DFT results

| crystal | space group | case | theory | remark | density of states within about 0.2 eV of the Fermi level [states/eV per atom] |
|---|---|---|---|---|---|
| Ge3Sn6C | No. 160 | at a pressure of 3 GPa | LDA | - | 0.129 |
| YRu2GeSi | I4mm | +3% biaxial strain in the (001) plane, other dimensions held | optB86b-vdW | doubtful: the average over energy may be far from the value at the Fermi level itself, and can even change the other way | 0.487 |